First-principles data

Crystal	Space group	Functional	Remark	Result
alpha-B2O3	P3121	rev-vdW-DF2	has imaginary modes	nearest-neighbor B-B distance 2.511 Å; nearest B–O separation 1.372 Å; nearest-neighbor O-O distance 2.336 Å
(11-21)[1-100] symmetric tilt grain boundary in AlB2-type TiB2	-	r2SCAN meta-GGA	-	d_min(B-B) 1.70 Å; nearest-neighbour B–Ti spacing (minimum) 2.29 Å; d_min(Ti-Ti) 2.97 Å